{"compound": "ordered CdSe0.5Te0.5", "space_group": "P3m1", "system": "substitutional Zn impurity at the Cd site (next to 1 Se and 3 Te), 1/16 substitution", "method": "r2SCAN+D3(BJ)-ATM", "remark": "doubtful: it includes the strain energy of another functional's geometry", "energy of substitution [eV]": -0.10}
{"compound": "HfZrGe2As2", "space_group": "P4mm", "system": "Sb substituting for As (5-fold site), 1 in 8", "method": "r2SCAN", "energy of substitution [eV]": 0.79}
{"compound": "Y2Pd5Cu5", "space_group": "Pmmm", "system": "substitutional Cd impurity at the Pd site (next to 4 Cu, 5 Pd and 3 Y), 1/10 substitution", "method": "HSE06", "energy of substitution [eV]": 0.96}
{"compound": "Ni2GeO4", "space_group": "Fd-3m", "system": "P substituting for O, 1 in 32", "method": "LDA", "remark": "doubtful: it includes the strain energy of another functional's geometry", "energy of substitution [eV]": 4.20}
{"compound": "Ti4Ni3", "space_group": "R-3", "system": "substitutional Mn impurity at the Ti site (site 1 of 3), 1/16 substitution", "method": "r2SCAN+rVV10", "energy of substitution [eV]": -1.01}
{"compound": "BeZn3Te4", "space_group": "P-43m", "system": "substitutional I impurity at the Te site, 1/16 substitution", "method": "HSE06", "remark": "doubtful: it includes the strain energy of another functional's geometry", "energy of substitution [eV]": 2.10}
{"compound": "BiSb2GaTe6", "space_group": "P1", "system": "substitutional As impurity at the Te site (site 2 of 6), 1/18 substitution", "method": "rVV10", "remark": "doubtful: the cells may differ in a second way, such as a distortion that only some of them made, so their differences needn't come from the stated change", "energy of substitution [eV]": 0.45}
{"compound": "CaNi4Ga8", "space_group": "C2/m", "system": "substitutional Zn impurity at the Ni site, 1/8 substitution", "method": "PBEsol", "energy of substitution [eV]": 1.04}